First-principles data

aqueous In(OH)2(H2O)-AsH2 + HF2⁻ reaction (In–As cleavage, InAs cluster model), with 3 extra explicit water molecules and 1 M etchant, route where the new group first attaches to the metal
functional: PBE0-D3(BJ)/SMD//B3LYP-D4
remark: this method missed its lab check; includes the metal's uptake of water; the metal may hold too few waters
relative Gibbs energy of IM3 (bond unbroken, new non-aqua ligand on the metal center, separated reactants = 0, 25 °C): 24.1 kJ mol⁻¹
Gibbs free energy change at 25 °C on going from the separated reactants to transition state 4 (breaking of the In-As bond): 36.0 kJ mol⁻¹
free energy of the product complex with respect to the isolated reactants at 25 °C: 30.9 kJ mol⁻¹

the aqueous cleavage of the Ge-O bond of Ge(OH)2F-OGe(OH)3 (a cluster model of GeO2) by F⁻, 3 further explicit waters, etchant at 1 mol/L, associative path
functional: ωB97M-V/C-PCM//B3LYP-D4
remark: this method missed its lab check
relative free energy ΔG of the adduct INT3 at 25 °C with the separated reactants as reference: -12.6 kJ mol⁻¹
Gibbs free energy change at 25 °C on going from the separated reactants to transition state 4 (breaking of the Ge-O bond): -13.3 kJ mol⁻¹
free energy of the product complex with respect to the isolated reactants at 25 °C: -36.2 kJ mol⁻¹

aqueous TaO(OH)2-OTaO(OH)2 + HF2⁻ reaction (Ta–O cleavage, Ta2O5 cluster model), with 3 extra explicit water molecules and 1 M etchant, route where the new group first attaches to the metal
functional: ωB97M-V/C-PCM//B3LYP-D4
remark: this method missed its lab check; includes the metal's uptake of water; the metal may hold too few waters; forms with a further bridge, which can be much lower, were left out
relative Gibbs energy of IM3 (bond unbroken, new non-aqua ligand on the metal center, separated reactants = 0, 25 °C): -188.4 kJ mol⁻¹
free energy of the product complex with respect to the isolated reactants at 25 °C: -149.2 kJ mol⁻¹

H3PO4-assisted Si(NH2)F2-NHSiH3 + H2O reaction (aqueous Si–N cleavage, silicon nitride cluster model), 1 M etchant, 3 more waters treated explicitly, associative channel
functional: ωB97M-V/SMD//B3LYP-D4
remark: this method missed its lab check
relative free energy ΔG of the adduct INT3 at 25 °C with the separated reactants as reference: -50.8 kJ mol⁻¹
Gibbs free energy change from the separated reactants to the fourth intermediate (an adduct) at 25 °C: -60.1 kJ mol⁻¹
relative free energy ΔG of the Si–O bond-breaking transition state TS5 at 25 °C (separated reactants taken as zero): 1.7 kJ mol⁻¹
G_rel of the 5th intermediate (adduct, T = 25 °C, referenced to separated reactants): -27.8 kJ mol⁻¹
Gibbs energy of the sixth transition state relative to the separated reactants (Si-O forms, 25 °C): 0.6 kJ/mol
relative free energy ΔG of the adduct intermediate Int6 at 25 °C with the separated reactants taken as zero: -47.6 kJ mol⁻¹

H3PO4-assisted Si(NH2)(OH)2-NHSiH3 + H2O reaction (aqueous Si–N cleavage, silicon nitride cluster model), 1 M etchant, 3 more waters treated explicitly, associative channel
functional: PBE0-D3(BJ)/SMD//B3LYP-D4
remark: this method missed its lab check
relative free energy ΔG of the adduct INT3 at 25 °C with the separated reactants as reference: -25.8 kJ mol⁻¹
Gibbs free energy change at 25 °C on going from the separated reactants to transition state 4 (breaking of the Si-N bond): -9.2 kJ mol⁻¹
free energy of the product complex with respect to the isolated reactants at 25 °C: -51.7 kJ mol⁻¹

the aqueous cleavage of the Si-N bond of Si(NH2)F2-NH2 (a cluster model of silicon nitride) by HF, 3 further explicit waters, etchant at 1 mol/L, associative path
functional: PBE0-D3(BJ)/SMD//B3LYP-D4
remark: this method missed its lab check
relative free energy ΔG of the adduct INT3 at 25 °C with the separated reactants as reference: -53.9 kJ mol⁻¹
relative Gibbs energy of TS4 (Si-F bond forming, 25 °C, separated reactants = 0): -20.3 kJ mol⁻¹
Gibbs free energy change from the separated reactants to the fourth intermediate (an adduct) at 25 °C: -103.3 kJ mol⁻¹
relative free energy ΔG of the Si–N bond-breaking transition state TS5 at 25 °C (separated reactants taken as zero): -50.0 kJ mol⁻¹
free energy of the product complex with respect to the isolated reactants at 25 °C: -73.3 kJ mol⁻¹

aqueous cleavage of the Si-O bond of SiF3-OSi(CH3)3 (a cluster model of a silylated oxide or low-k film) by HF with H3O⁺, 3 additional explicit water molecules, 1 M preassociated etchant, associative pathway
functional: PBE0-D3(BJ)/SMD//B3LYP-D4
remark: this method missed its lab check
relative free energy ΔG of the adduct INT3 at 25 °C with the separated reactants as reference: 30.0 kJ mol⁻¹
Gibbs free energy change at 25 °C on going from the separated reactants to transition state 4 (breaking of the Si-O bond): 51.1 kJ mol⁻¹
free energy of the product complex with respect to the isolated reactants at 25 °C: 32.1 kJ mol⁻¹

combined attack of HF and H3O⁺ on a Si(OSiH3)(OH)2-OSiH3 cluster representing SiO2 with Si–O bond rupture in aqueous medium, 3 additional explicit water molecules, 1 M preassociated etchant, associative pathway
functional: r2SCAN-D4/SMD//B3LYP-D4
remark: this method missed its lab check
relative free energy ΔG of the adduct INT3 at 25 °C with the separated reactants as reference: 41.0 kJ mol⁻¹
Gibbs free energy change at 25 °C on going from the separated reactants to transition state 4 (breaking of the Si-O bond): 44.2 kJ mol⁻¹
free energy of the product complex with respect to the isolated reactants at 25 °C: 18.6 kJ mol⁻¹

the aqueous cleavage of the Si-N bond of Si(NH2)(OH)2-NH2 (a cluster model of silicon nitride) by water (helped by H3PO4), 3 further explicit waters, etchant at 1 mol/L, associative path
functional: ωB97M-V/SMD//B3LYP-D4
remark: this method missed its lab check
relative free energy ΔG of the adduct INT3 at 25 °C with the separated reactants as reference: -62.4 kJ mol⁻¹
Gibbs free energy change at 25 °C on going from the separated reactants to transition state 4 (breaking of the Si-N bond): -31.9 kJ mol⁻¹
free energy of the product complex with respect to the isolated reactants at 25 °C: -63.7 kJ mol⁻¹

the aqueous cleavage of the Si-N bond of Si(NH2)2F-N(SiH3)2 (a cluster model of silicon nitride) by H3PO4, 3 further explicit waters, etchant at 1 mol/L, associative path
functional: ωB97M-V/SMD//B3LYP-D4
remark: this method missed its lab check
relative free energy ΔG of the adduct INT3 at 25 °C with the separated reactants as reference: -57.0 kJ mol⁻¹
Gibbs free energy change from the separated reactants to the fourth intermediate (an adduct) at 25 °C: -71.0 kJ mol⁻¹
ΔG(TS5) vs. separated reactants (2 H transfers, 25 °C): -24.6 kJ mol⁻¹
G_rel of the 5th intermediate (adduct, T = 25 °C, referenced to separated reactants): -61.6 kJ mol⁻¹
relative free energy of TS6 (Si-N scission, 25 °C, isolated reactants = 0): -47.3 kJ mol⁻¹
free energy of the product complex with respect to the isolated reactants at 25 °C: -78.0 kJ mol⁻¹

the aqueous cleavage of the Si-N bond of Si(NH2)3-NHSiH3 (a cluster model of silicon nitride) by H3PO4 with H3O⁺, 3 further explicit waters, etchant at 1 mol/L, its parts already together, associative path
functional: LC-ωPBE-D3(BJ)/SMD//B3LYP-D4
remark: this method missed its lab check
relative free energy ΔG of the adduct INT3 at 25 °C with the separated reactants as reference: -141.9 kJ mol⁻¹
ΔG(TS4) vs. separated reactants (2 H transfers, 25 °C): -142.4 kJ mol⁻¹
Gibbs free energy change from the separated reactants to the fourth intermediate (an adduct) at 25 °C: -154.2 kJ mol⁻¹
Gibbs energy of the hydrogen-transfer transition state TS5 referenced to infinitely separated reactants at 25 °C: -152.6 kJ mol⁻¹
G_rel of the 5th intermediate (adduct, T = 25 °C, referenced to separated reactants): -172.2 kJ mol⁻¹
relative free energy of TS6 (Si-N scission, 25 °C, isolated reactants = 0): -121.2 kJ mol⁻¹

aqueous cleavage of the Hf-O bond of Hf(OH)3-OZr(OH)3 (a cluster model of doped or mixed HfO2) by H2O2 (keeping its O-O bond), with 3 extra explicit water molecules and 1 M etchant, route where the new group first attaches to the metal
functional: r2SCAN-D4/SMD//B3LYP-D4
remark: this method missed its lab check; includes the metal's uptake of water; the metal may hold too few waters; forms with a further bridge, which can be much lower, were left out
relative Gibbs energy of IM3 (bond unbroken, new non-aqua ligand on the metal center, separated reactants = 0, 25 °C): -96.2 kJ mol⁻¹
ΔG(TS4) vs. separated reactants (2 H transfers, 25 °C): -58.6 kJ mol⁻¹
Gibbs energy of the fourth intermediate relative to the separated reactants (with the bond whole and a new group other than water on the metal, 25 °C): -51.3 kJ/mol
relative free energy ΔG of the Hf–O bond-breaking transition state TS5 at 25 °C (separated reactants taken as zero): -43.1 kJ mol⁻¹
free energy of the product complex with respect to the isolated reactants at 25 °C: -65.9 kJ mol⁻¹

aqueous cleavage of the B-N bond of B(NH2)(OH)-NHB(NH2)2 (a cluster model of boron nitride) by acid hydrolysis with H3O⁺, 1 M etchant, 3 more waters treated explicitly, associative channel
functional: ωB97M-V/SMD//B3LYP-D4
remark: this method missed its lab check
relative free energy ΔG of the adduct INT3 at 25 °C with the separated reactants as reference: -48.5 kJ mol⁻¹
Gibbs free energy change at 25 °C on going from the separated reactants to transition state 4 (breaking of the B-N bond): -8.5 kJ mol⁻¹
free energy of the product complex with respect to the isolated reactants at 25 °C: -33.4 kJ mol⁻¹

the aqueous cleavage of the In-As bond of In(OH)2(H2O)-AsH2 (a cluster model of InAs) by water (helped by NH3), 3 further explicit waters, etchant at 1 mol/L, a path on which the metal first binds the new group
functional: ωB97M-V/C-PCM//B3LYP-D4
remark: this method missed its lab check; includes the metal's uptake of water; the metal may hold too few waters
Gibbs energy of the third intermediate relative to the separated reactants (with the bond whole and no new group other than water on the metal, 25 °C): 42.5 kJ/mol
free energy of the product complex with respect to the isolated reactants at 25 °C: 32.2 kJ mol⁻¹

aqueous Si(OH)2F-OSiH3 + NH3 reaction (Si–O cleavage, SiO2 cluster model), 1 M etchant, 3 more waters treated explicitly, associative channel
functional: r2SCAN-D4/SMD//B3LYP-D4
remark: this method missed its lab check
relative free energy ΔG of the adduct INT3 at 25 °C with the separated reactants as reference: 76.4 kJ mol⁻¹
Gibbs free energy change at 25 °C on going from the separated reactants to transition state 4 (breaking of the Si-O bond): 83.3 kJ mol⁻¹
free energy of the product complex with respect to the isolated reactants at 25 °C: 27.2 kJ mol⁻¹

Si–O bond scission in aqueous Si(OH)2F-OSiH3, a molecular model of SiO2, by H2O with the aid of H3PO4, 1 M etchant, 3 more waters treated explicitly, associative channel
functional: ωB97M-V/C-PCM//B3LYP-D4
remark: this method missed its lab check; a structure keeps a stray imaginary mode
relative free energy ΔG of the adduct INT3 at 25 °C with the separated reactants as reference: 43.0 kJ mol⁻¹

aqueous GeCl2(OH)-OGeH3 + OH⁻ reaction (Ge–O cleavage, GeO2 cluster model), 1 M etchant, 3 more waters treated explicitly, associative channel
functional: PBE0-D3(BJ)/SMD//B3LYP-D4
remark: this method missed its lab check
relative free energy ΔG of the adduct INT3 at 25 °C with the separated reactants as reference: -18.7 kJ mol⁻¹
Gibbs free energy change at 25 °C on going from the separated reactants to transition state 4 (breaking of the Ge-O bond): -13.9 kJ mol⁻¹
free energy of the product complex with respect to the isolated reactants at 25 °C: -56.6 kJ mol⁻¹

aqueous-phase F⁻ attack that cleaves the Si–N bond of the SiN_x model cluster Si(NH2)2F-NHSiH3, 1 M etchant, 3 more waters treated explicitly, associative channel
functional: DLPNO-CCSD(T)/CBS//B3LYP-D4 plus ωB97M-V/SMD solvation
remark: this method missed its lab check
relative free energy ΔG of the adduct INT3 at 25 °C with the separated reactants as reference: 36.5 kJ mol⁻¹
free energy of the H-transfer transition state TS4 relative to the isolated reactants at 25 °C: 57.3 kJ mol⁻¹
Gibbs free energy change from the separated reactants to the fourth intermediate (an adduct) at 25 °C: 55.5 kJ mol⁻¹
relative free energy ΔG of the Si–N bond-breaking transition state TS5 at 25 °C (separated reactants taken as zero): 68.3 kJ mol⁻¹
free energy of the product complex with respect to the isolated reactants at 25 °C: -10.0 kJ mol⁻¹

Si–Cl hydrolysis of SiCl3-Cl (aqueous, HF-assisted), 1 M etchant, 3 more waters treated explicitly, associative channel
functional: ωB97M-V/SMD//B3LYP-D4
remark: this method missed its lab check
relative free energy ΔG of the adduct INT3 at 25 °C with the separated reactants as reference: 21.2 kJ mol⁻¹
Gibbs free energy change at 25 °C on going from the separated reactants to transition state 4 (breaking of the Si-Cl bond): 26.0 kJ mol⁻¹
free energy of the product complex with respect to the isolated reactants at 25 °C: -20.6 kJ mol⁻¹

H3O⁺-promoted hydrolysis of the Si–N bond of the Si3N4 model cluster Si(NH2)3-NHSiH3 in water, 1 M etchant, 3 more waters treated explicitly, associative channel
functional: ωB97M-V/C-PCM//B3LYP-D4
remark: this method missed its lab check
relative free energy ΔG of the adduct INT3 at 25 °C with the separated reactants as reference: -25.3 kJ mol⁻¹
ΔG(TS4) vs. separated reactants (3 H transfers, 25 °C): -13.6 kJ mol⁻¹
Gibbs free energy change from the separated reactants to the fourth intermediate (an adduct) at 25 °C: -100.2 kJ mol⁻¹
G_rel of the 5th intermediate (adduct, T = 25 °C, referenced to separated reactants): -48.1 kJ mol⁻¹
Gibbs energy of the sixth transition state relative to the separated reactants (H transfer, 25 °C): -45.8 kJ/mol
relative free energy ΔG of the adduct intermediate Int6 at 25 °C with the separated reactants taken as zero: -62.7 kJ mol⁻¹

the aqueous cleavage of the Si-N bond of Si(NH2)2F-NHSiH3 (a cluster model of silicon nitride) by HF, 3 further explicit waters, etchant at 1 mol/L, associative path
functional: DLPNO-CCSD(T)/CBS//B3LYP-D4 plus ωB97M-V/SMD solvation
remark: this method missed its lab check
relative free energy ΔG of the adduct INT3 at 25 °C with the separated reactants as reference: -83.9 kJ mol⁻¹
Gibbs free energy change from the separated reactants to the fourth intermediate (an adduct) at 25 °C: -31.8 kJ mol⁻¹
Gibbs energy of the hydrogen-transfer transition state TS5 referenced to infinitely separated reactants at 25 °C: -25.2 kJ mol⁻¹
G_rel of the 5th intermediate (adduct, T = 25 °C, referenced to separated reactants): -46.9 kJ mol⁻¹
relative free energy of TS6 (Si-N scission, 25 °C, isolated reactants = 0): -29.3 kJ mol⁻¹
free energy of the product complex with respect to the isolated reactants at 25 °C: -109.0 kJ mol⁻¹

H3O⁺-promoted hydrolysis of the Si–N bond of the Si3N4 model cluster Si(NH2)2F-NHSiH3 in water, 1 further explicit water, etchant at 1 mol/L, associative path
functional: LC-ωPBE-D3(BJ)/SMD//B3LYP-D4
remark: this method missed its lab check; with so few waters the separated reactants lie too high, so the etchant seems too reactive
relative free energy ΔG of the adduct INT3 at 25 °C with the separated reactants as reference: -121.7 kJ mol⁻¹
Gibbs free energy change at 25 °C on going from the separated reactants to transition state 4 (breaking of the Si-N bond): -97.8 kJ mol⁻¹
free energy of the product complex with respect to the isolated reactants at 25 °C: -127.5 kJ mol⁻¹

aqueous HO2⁻ etch step that breaks the Ga-O bond of the Ga2O3 model cluster Ga(OH)2(H2O)-OGa(OH)2(H2O) but not the etchant's O-O bond, with 3 extra explicit water molecules and 1 M etchant, route where the new group first attaches to the metal
functional: PBE0-D3(BJ)/SMD//B3LYP-D4
remark: this method missed its lab check; includes the metal's uptake of water; the metal may hold too few waters; forms with a further bridge, which can be much lower, were left out
relative Gibbs energy of IM3 (bond unbroken, new non-aqua ligand on the metal center, separated reactants = 0, 25 °C): -54.6 kJ mol⁻¹
Gibbs free energy change at 25 °C on going from the separated reactants to transition state 4 (breaking of the Ga-O bond): -15.6 kJ mol⁻¹
free energy of the product complex with respect to the isolated reactants at 25 °C: -37.1 kJ mol⁻¹

Si–N bond cleavage by aqueous HF2⁻ in the silicon nitride cluster model Si(NH2)F2-NH2, 1 M etchant, 3 more waters treated explicitly, associative channel
functional: ωB97M-V/SMD//B3LYP-D4
remark: this method missed its lab check
relative free energy ΔG of the adduct INT3 at 25 °C with the separated reactants as reference: -54.8 kJ mol⁻¹
Gibbs free energy change at 25 °C on going from the separated reactants to transition state 4 (breaking of the Si-N bond): -29.0 kJ mol⁻¹
free energy of the product complex with respect to the isolated reactants at 25 °C: -105.1 kJ mol⁻¹

breaking of the Hf-O bond in a cluster model of HfO2, Hf(OH)3-OHf(OH)3, by aqueous H2O2 along a pathway that preserves the latter's O-O bond, with 3 extra explicit water molecules and 1 M etchant, route where the new group first attaches to the metal
functional: r2SCAN-D4/SMD//B3LYP-D4
remark: this method missed its lab check; includes the metal's uptake of water; the metal may hold too few waters; forms with a further bridge, which can be much lower, were left out
relative Gibbs energy of IM3 (bond unbroken, new non-aqua ligand on the metal center, separated reactants = 0, 25 °C): -98.3 kJ mol⁻¹
ΔG(TS4) vs. separated reactants (2 H transfers, 25 °C): -56.2 kJ mol⁻¹
Gibbs energy of the fourth intermediate relative to the separated reactants (with the bond whole and a new group other than water on the metal, 25 °C): -56.8 kJ/mol
relative free energy ΔG of the Hf–O bond-breaking transition state TS5 at 25 °C (separated reactants taken as zero): -49.7 kJ mol⁻¹
free energy of the product complex with respect to the isolated reactants at 25 °C: -56.7 kJ mol⁻¹

aqueous cleavage of the Si-Si bond of Si(OSiH3)3-SiH3 (a cluster model of silicon under its native oxide) by water, associative reaction in pure water with 3 more waters included explicitly
functional: ωB97M-V/SMD//B3LYP-D4
remark: this method missed its lab check
Gibbs free energy of intermediate 3 (bond cleaved, new group on the central atom) relative to the separated reactants at 25 °C: 83.6 kJ mol⁻¹
free energy of the product complex with respect to the isolated reactants at 25 °C: -97.5 kJ mol⁻¹

breaking of the Si–O bond in the SiO2 model compound SiF3-OSi(OH)3 by HF combined with ethanoic acid under aqueous conditions, 3 additional explicit water molecules, 1 M preassociated etchant, associative pathway
functional: PBE0-D3(BJ)/SMD//B3LYP-D4
remark: this method missed its lab check
relative free energy ΔG of the adduct INT3 at 25 °C with the separated reactants as reference: 11.8 kJ mol⁻¹
Gibbs free energy change at 25 °C on going from the separated reactants to transition state 4 (breaking of the Si-O bond): 19.5 kJ mol⁻¹
free energy of the product complex with respect to the isolated reactants at 25 °C: 8.9 kJ mol⁻¹